RbScO2 in P63/mmc | r2SCAN meta-GGA | magnetic moment: 0.00 Bohr magnetons per atom
TaLiCs2O4 in Pca2_1 | PBE0 | magnetic moment: 0.00 Bohr magnetons per atom
MnCoTl2O6 in R3 | r²SCAN+U | magnetic moment: 0.60 Bohr magnetons per atom
ZrY3O6 in R-3 | r2SCAN meta-GGA | magnetic moment: 0.00 Bohr magnetons per atom
WV7O16 in Fmmm | r2SCAN meta-GGA | magnetic moment: 0.38 Bohr magnetons per atom
V3ScB8 in P6/mmm | r2SCAN meta-GGA | magnetic moment: 0.00 Bohr magnetons per atom
ScC6As in P6_3mc | r2SCAN meta-GGA | magnetic moment: 0.00 Bohr magnetons per atom
Tc5W2Ge2 in I4mm | r2SCAN meta-GGA | magnetic moment: 0.00 Bohr magnetons per atom